Compound & Symmetry & Case & measured & Theory & Result \\
\hline
antiperovskite Sc3BIn & - & - & - & MACE-MPA-0 (machine-learned potential) & G_VRH 50.93 GPa; VRH-averaged elastic modulus E 122.5 GPa; elastic constant C11 151.4 GPa; elastic constant C12 27.55 GPa; elastic constant C44 44.68 GPa; Poisson's ratio (Hill) 0.203 \\
ordered Ga0.75Al0.25N & P-43m, No. 215 & +1% uniaxial deformation along [111] & Ga0.75Al0.25N (alloy, amorphous): optical gap = 4.1 eV (film, from transmission cutoff near 300 nm, UV-visible transmission) & HSE06@PBE & calculated bandgap energy 3.32 eV \\